formula; symmetry; case; method; remark; result; lab value
HfZn5; Cmmm; -; HISS; -; density of states within about 0.2 eV of the Fermi level 0.275 states/eV per atom; -
TaP; I41md; (001) in-plane biaxial strain of +1.6%, no out-of-plane cell relaxation; vdW-DF2; -; "energy relative to the unstrained cell 11.11 meV/atom; mean in-plane stress, positive in tension 6.276 GPa"; -
Pb3SnSe2Te2; R3m; -; GW (G₀W₀@r²SCAN); -; calculated band gap 0.57 eV; -
Pd2CuSn4; R-3m; at 1 GPa; DFT (r2SCAN); -; density of states within about 0.2 eV of the Fermi level 0.346 states/eV per atom; -
Mg5TeSe4; Immm; -; DFT (r2SCAN); -; "density 4.330 g/cm³; mean distance to the nearest neighbour 2.728 Å; lattice constant a 3.935 Å; lattice constant b 5.586 Å; lattice constant c 19.72 Å; mean distance from the Te site to its 6 nearest neighbours 2.880 Å"; -
CdMgS2; Pmn21; -; DFT (r2SCAN); without LO-TO splitting; highest zone-center phonon 351 cm-1; -
CaZrN2; R-3m; external pressure of 8 GPa; DFT (r2SCAN); without LO-TO splitting; highest zone-center phonon 643 cm-1; -
WRuCoNi; Pmmm; +3% biaxial strain in the (001) plane; hybrid DFT (HSE06); -; "density of states within about 0.2 eV of the Fermi level 0.439 states/eV per atom; spin polarisation near the Fermi level 19.69 %; largest spin moment on one atom 2.024 μB; energy relative to the unstrained cell 22.11 meV/atom; mean in-plane stress, positive in tension 9.001 GPa"; -
HfTiN2S; I4mm; biaxial ε_∥ = -0.5%, (001) plane; PET-OMAD-S (machine-learned potential); -; volume 17.9 Å³/atom; -
In2Ga2AlP5; I-4m2; -; PET-OMAD-S (machine-learned potential); -; "elastic constant C44 46.05 GPa; Poisson's ratio (Hill average) 0.290; Vickers hardness (empirical estimate) 5.411 GPa; longitudinal speed of sound in a polycrystal 5.417 km/s; transverse speed of sound in a polycrystal 2.948 km/s; elastic Debye temperature 348.4 K"; -
Hf3S5Se; Cm; -; HSE06+D3(BJ); doubtful; electron effective mass 0.56 m_e; -
Ti4MoCu3; P4/mmm; -; DFT (PBEsol); -; "spin polarisation near the Fermi level -0.87 %; largest spin moment on one atom 0.577 μB"; -
KLi2VO4; I-42m; -; hybrid DFT (HSE06); -; lowest optical phonon at the zone centre (negative if imaginary) 152.2 cm⁻¹; -
famatinite-type Cu3AsSe4; -; sheared by +1.5% between the [110] and [001] axes; DFT (PBEsol); -; calculated band gap 0.00 eV; unstrained Cu3AsSe4 (I-42m): band gap = 0.88 eV (298 K)
Al2BP3; P3m1; -; PBEsol on HSE06 bands + spin-orbit coupling; -; "electron mobility at 300 K (mean over directions) 440.6 cm²/(V s); electron mobility at 300 K (in the basal plane) 404.9 cm²/(V s); electron mobility at 300 K (along c) 511.9 cm²/(V s); hole mobility at 300 K (mean over directions) 189.3 cm²/(V s); hole mobility at 300 K (in the basal plane) 253.1 cm²/(V s); hole mobility at 300 K (along c) 61.69 cm²/(V s)"; -
CsK2Br3; Immm; external pressure of 2 GPa; DFT (PBEsol); -; volume 35.1 Å³/atom; -